Computed values

* gaseous RuMeCl2⁻, triplet, anion of: dichloro(methyl)ruthenium: B2GP-PLYP-D3(BJ)//ωB97X-D3(BJ) (remark: the singlet is spin-contaminated, so the true gap is probably about twice this) ΔE(triplet → singlet) excluding zero-point energy 0.41 eV
* clean Ru(0001), tricarbonyl(cycloheptatriene)molybdenum adsorbed, 10 Pa gas pressure, 1.01 nm² cell: transition-state theory on r2SCAN+rVV10 (remark: the adsorbed molecule has a nearly broken bond) common logarithm of the fraction of sites occupied by the intact molecule at equilibrium at 250 °C, disregarding reactions 0.0
* interstitial C at the asymmetric 52.2° grain boundary (3 -4 0)/(2 -11 10) (Σ75) in fcc Rh, site ranked 3 of 141 from the most stable by a learned potential, 0.92 solute atoms per nm²: r2SCAN + Landauer transport (remark: this method missed its lab check on pure metals' clean boundaries) added area-specific resistance vs. the undoped boundary 0.014 fΩ m², RA product 0.428 fΩ m², R̄ (incident from (3 $\bar{4}$ 0) grain) 50.2 %, R̄ (incident from (2 $\bar{1}$1 10) grain) 49.6 %, area-normalised Landauer conductance, G/A 1.166 ×10¹⁵ S/m²
* amorphous indium gallium zinc oxide with an atomic ratio of In:Ga:Zn = 1:1:2, O atom (bonded to 2 In and 2 Zn at 2.03 to 2.20 Å), non-defective cell, melt-quench realization 4: HSE06 on r2SCAN geometries (remark: such values missed their lab check; a learned potential made the glass; the sign means little, as η is near 1) nuclear quadrupole coupling constant C_Q of ¹⁷O -1.85 MHz
* near-interface nitrogen vacancy in a-Al$_{2}$O$_{3}$/a-Si$_{3}$N$_{4}$, site with 2 Al and 2 Si neighbors in amorphous Si$_{3}$N$_{4}$, 0.2 Å away from interface 2: hybrid DFT (HSE06) (remark: one site in one model; the defect moves or rebonds away from this site; includes a wider rearrangement of the stack; not converged with the cell's size; this method missed its lab check; includes rebonding) offset ΔQ of the potential energy minima in the configuration coordinate diagram, +3/0 22.0 amu^½ Å
* XeF2 adsorbed on hydroxylated bixbyite Y2O3(111), with 3.1 bridging OH per nm², coverage 0.52 per nm², intact: r2SCAN+rVV10 (remark: at best metastable, as a reacted form is lower in r2SCAN+rVV10) closest bonding distance of adsorbate Xe to surface Y 3.44 angstrom, closest bonding distance of adsorbate F to surface Y 2.45 angstrom, largest Δd(Xe-F) on adsorption 0.075 angstrom
* amorphous SiO2 with 4.1 OH per nm², band of the torsion of OH bonded to Si (one mode per cell) at the reacting site after the step O-H* + SiH3(NiPr2) → O-SiH3* + HNiPr2, 1.5 nm² cell: rev-vdW-DF2 (remark: not checked against measurements; one small patch, and a learned potential made the glass; the product may have lower forms; less sure, as it couples to atoms that were held) per-cell infrared absorption intensity for light polarized normal to the surface 20 km/mol
* hydroxylated monoclinic ZrO$_{2}$($\bar{1}$11) surface (4.5 bridging OH/nm²), O atom (in C9H17N2O3Zr; bonded to O and C; one of 2 alike) of the adsorbed product of the step O-Zr(C5H5)(NMe2)2* + O3 → O-Zr(NMe2)2(C5H5O3)* (earlier: ZrCp(NMe2)3 binds at O-H and loses NMe2 as HNMe2), adsorbed at an areal density of 0.75/nm²: HSE06 ΔSCF on r2SCAN+rVV10 geometries (remark: its lab check passed, but had no case like this; the product may have lower forms; less sure, as electrons probably drifted into a level that the hole pulls down) O 1s core-electron binding energy (CEBE) from the adsorbate-free substrate's vacuum level on a scale anchored to one measured line 538.20 eV, binding energy offset of the oxygen 1s photoemission peak from the substrate's own peak 3.57 eV
* amorphous Si$_{2}$N$_{2}$O (1.7 NH$_{2}$/nm², 3.4 OH/nm², 3.4 NH/nm²), SiCl4 adsorbed, 1.18 nm² of surface per supercell: r2SCAN+rVV10 (remark: not checked against measurements; one patch of a glass that a learned potential made; the slab has a lower form) energy of molecular adsorption, with negative values meaning bound -0.45 eV
* the gas-phase dissociative ionization e⁻ + SiMe(NMe2)3 → SiMe(NMe2)2 + NMe2⁺ + 2 e⁻: B2GP-PLYP-D3(BJ)//ωB97X-D3(BJ) (remark: not checked against measurements; a ground state's spin is unsure; the ion is taken intact, though it has a lower isomer) thermochemical threshold E$_{th}$(0 K) 12.98 eV
* gaseous BMe3(NH3)⁺, doublet, cation of: amminetrimethylboron: ωB97X-D3(BJ) minimum center–ligand bond length r(B–C) 1.571 angstrom, longest B–C distance from the central atom to a ligand 2.077 angstrom, internuclear separation R(B–N) 1.610 angstrom, smallest ∠(C–B–C) 100 °, max. bond angle C-B-C 126 °, smallest carbon–boron–nitrogen angle 101 °
* hexagonal lanthanum oxide (space group P$\bar{3}$m1), substitutional Y impurity at the La site, most stable configuration of each charge state: hybrid DFT (HSE06) (remark: the supercell may bias an open shell's anisotropy; not checked against measurements) dE_f/dε_∥ ((001) biaxial strain, tension positive, charge state -1, E$_{F}$ = E$_{VBM}$) -5 meV/%, lowest slope of formation energy vs. tensile strain among defect orientations, uniaxial stress along [100], charge -1, Fermi level at the valence band maximum -12 meV/%, maximum strain derivative of the defect formation energy over orientations, uniaxial tension along [100], charge state -1, Fermi level at the VBM 5 meV/%